First-principles data

PbMgF4 (Cmc21) by hybrid DFT (HSE06) -> calculated least direct gap 6.47 eV, calculated band gap with spin-orbit coupling 5.91 eV, calculated least direct gap with spin-orbit coupling 6.02 eV
Ba₄InTaO₈ (Cmmm, No. 65) by DFT (r2SCAN) -> mean electron mass 0.58 m_e
Rb3SI (Pnma) by r2SCAN+rVV10 -> energy above hull 23 meV/atom, cohesive energy 2.80 eV/atom, density 3.28 g/cm³, formation energy with spin-orbit coupling -1.392 eV/atom
AgPdTe₂ (Pmma, No. 51) by DFT (r2SCAN) -> unscreened plasma energy of free electrons 4.54 eV, least unscreened plasma energy over polarisations 3.75 eV, lowest plasmon 15.91 eV, plasmonic quality −ε1/ε2 at 633 nm 0.84, sunlight absorbed by an opaque piece 33 %, daylight through a 10 nm film 38 %
Ba₂CuAgAs₂ (P6̄m2, No. 187) by r2SCAN+rVV10 -> shear modulus 35.4 GPa, Young's modulus 87.8 GPa, Poisson ratio 0.24, density 6.31 g/cm³, hydrostatic bulk modulus 55.2 GPa, universal anisotropy index 0.10
Ca2Pt3Al4Si (P-4m2) by DFT (r2SCAN) -> interband ε2 (3 eV) 6.1, interband ε2 (5 eV) 6.6
Cd₂MnS₃ (Cm, No. 8) by DFT (r2SCAN) -> nearest neighbours (Mn–S) 2.42 Å, nearest neighbours (Cd–S) 2.52 Å
NaZnF3 (Pnma) by DFT (r2SCAN) -> energy above hull 0.0 meV/atom, cohesive energy 3.81 eV/atom, density 4.18 g/cm³